Simulation summary

r2SCAN+SOC predicts that Ge_{Ti}^{0} (next to 3 Ge, 3 Si and 2 Ti) in ordered Ti5Ge1.5Si1.5 (space group Amm2) (supercell of 32 atoms) has a near-Fermi-level density of states (DOS, window half-width ≈ 0.4 eV) of 0.673 states/eV per atom.

DFT-r2SCAN gives rutile vanadium dioxide (space group P4_2/mnm) a formation enthalpy of -2.62 eV per atom. Experimentally, it has a formation enthalpy of -713 kJ/mol (tetragonal).

DFT-PBEsol predicts that the (11-20) face of TiTaCN (space group R3m) (9.2 Å thin film) (remark: doubtful) has a near-Fermi-level density of states (DOS, window half-width ≈ 0.2 eV) of 0.311 states/eV per atom.

DFT-r2SCAN predicts that a neutral Au interstitial in WAs2 (space group C2/m) (36-atom cell) has a near-Fermi-level density of states (DOS, window half-width ≈ 0.4 eV) of 0.350 states/eV per atom.

SCAN+rVV10 gives Cr5Ge3C (space group P6_3/mcm) a near-Fermi-level density of states (DOS, window half-width ≈ 0.4 eV) of 0.652 states/eV per atom, a spin polarisation near the Fermi level of 10.11 % and a maximum site-projected spin moment of 2.067 Bohr magnetons.

rev-vdW-DF2 gives Vac_{Ga}^{0} (next to 6 Cu) in Hf2NiCu3Ga2 (space group P3m1) (32-atom cell, μi = μi(pure element)) (remark: doubtful: it includes the strain energy of another functional's geometry) a formation energy of 2.30 eV.

DFT-PBEsol predicts that Si_{Ge} in LaIr2GeP (space group Cmme) (1/6 substitution) has a near-Fermi-level density of states (DOS, window half-width ≈ 0.4 eV) of 0.524 states/eV per atom.

DFT-HSE06 predicts that the (100) surface of ScZn2Ga2 (space group I4/mmm) (7.8 Å film) has a computed E_gap of 0.00 eV.

DFT-r2SCAN predicts that Ag2Cu7 (space group Immm) has a unit-cell edge length a of 2.717 Å, a cell parameter along the b axis of 3.306 Å, a lattice parameter c of 25.70 Å, a density of 9.505 g/cc, a mean nearest-neighbour distance of 2.531 Å and a separation of the closest pair of atoms of 2.483 Å.

DFT-HSE06 gives Al_{Zn} in ordered Mg0.25Cd0.25Zn0.5Te (space group Amm2) (1/8 substitution) (remark: doubtful: it includes the strain energy of another functional's geometry) a ΔE_sub of 1.46 eV.

BEEF-vdW predicts that Ti_{Zn}^{0} (next to 1 Ti, 6 Zn and 7 Zr) in Zr5TiZn6 (space group Cmmm) (supercell of 36 atoms) has a near-Fermi-level density of states (DOS, window half-width ≈ 0.4 eV) of 0.785 states/eV per atom.

DFT-PBEsol gives Mg7PdC4 (space group Fd-3m) (far pair) (remark: doubtful) a pair interaction energy (negative = attractive) of -0.876 eV.